DFT results

r2SCAN+SOC run on Mg2Cu3Ga (P63/mmc), Hg substituting for Ga, 1 in 6 finished: near-Fermi-level density of states (DOS, window half-width ≈ 0.4 eV) = 0.277 states/eV per atom
DFT-PBEsol run on InGaAlSb3 (Amm2), Ge substituting for Al (Ge_Al), site fraction 1/4 finished: near-Fermi-level density of states (DOS, window half-width ≈ 0.4 eV) = 0.348 states/eV per atom
r2SCAN+SOC run on Zr3Sb4 (I4/mmm), Si substituting for Sb (Si_Sb) (next to 4 Sb and 6 Zr), 25% Si doping finished: near-Fermi-level density of states (DOS, window half-width ≈ 0.4 eV) = 0.494 states/eV per atom
vdW-DF2 run on Co2Ga3 (P-3m1), Hg substituting for Ga (11-fold site), 11.1% Hg finished: near-Fermi-level density of states (DOS, window half-width ≈ 0.4 eV) = 0.871 states/eV per atom, spin polarization near EF = -23.21 %, net spin magnetization integrated over the cell = 2.214 μB, maximum local spin moment = 0.972 μB
vdW-DF2 run on Cu3SbS4 (Pmn21), Rh substituting for Cu (Rh_Cu) (site 2 of 2), site fraction 1/12 finished: near-Fermi-level density of states (DOS, window half-width ≈ 0.4 eV) = 0.414 states/eV per atom
r2SCAN+SOC run on ScCu6Si2 (P4/mmm) finished: near-Fermi-level density of states (DOS, window half-width ≈ 0.4 eV) = 0.332 states/eV per atom
DFT-HSE06 run on HfRh6Al5 (C2/m), neutral Al vacancy defect (Vac_Al) (site 2 of 3), periodic cell with 36 atoms finished: near-Fermi-level density of states (DOS, window half-width ≈ 0.4 eV) = 0.204 states/eV per atom
DFT-HSE06 run on V2W6CN7 (P3m1), P substituting for N (P_N) (site 7 of 7), 14.3% P doping finished: near-Fermi-level density of states (DOS, window half-width ≈ 0.4 eV) = 0.329 states/eV per atom
DFT-r2SCAN run on CsCl-type TiRu, La substituting for Ti (La_Ti), site fraction 1/16 finished: near-Fermi-level density of states (DOS, window half-width ≈ 0.4 eV) = 0.341 states/eV per atom
DFT (LDA) run on AlB2-type TaB2 finished: near-Fermi-level density of states (DOS, window half-width ≈ 0.4 eV) = 0.309 states/eV per atom
DFT-r2SCAN run on Sc3Hf5P8 (R-3m) finished: near-Fermi-level density of states (DOS, window half-width ≈ 0.4 eV) = 0.339 states/eV per atom
DFT-PBEsol run on Ti2CrRh (P4/mmm), neutral Ti-on-Cr antisite, 32-atom cell finished: near-Fermi-level density of states (DOS, window half-width ≈ 0.4 eV) = 0.807 states/eV per atom
r2SCAN+SOC run on Y9In3O2 (P-3m1) finished: near-Fermi-level density of states (DOS, window half-width ≈ 0.4 eV) = 0.787 states/eV per atom
DFT-PBEsol run on Sn2Si5C (Pm), neutral C vacancy defect (Vac_C), periodic cell with 32 atoms finished: near-Fermi-level density of states (DOS, window half-width ≈ 0.4 eV) = 0.231 states/eV per atom
DFT-PBEsol run on La2Ir2O7 (Fd-3m), S substituting for O (S_O) (next to 4 La), site fraction 1/28 (remark: doubtful: the cell isn't fully relaxed) finished: near-Fermi-level density of states (DOS, window half-width ≈ 0.4 eV) = 0.420 states/eV per atom
DFT-HSE06 run on Pd3Au2AgSn6 (C2/m), Cd substituting for Sn (Cd_Sn) (next to 2 Ag, 1 Au and 3 Pd), site fraction 1/18 finished: near-Fermi-level density of states (DOS, window half-width ≈ 0.4 eV) = 0.294 states/eV per atom